crystal	case	method	remark	electronic energy of the septet relative to the triplet [eV]
gaseous Fe(acac)3⁺	triplet, cation of: tris(acetylacetonato)iron	PBE0-D3(BJ)//ωB97X-D3(BJ)	a ground state's spin is unsure	0.02